A neutral Fe-on-Co antisite defect (FeCo) in Fe6CoSi [P4/mmm, tetragonal] (vs. pure elements, 32 atoms/cell) was studied in GGA-PBEsol, where its formation energy equals 0.01 eV.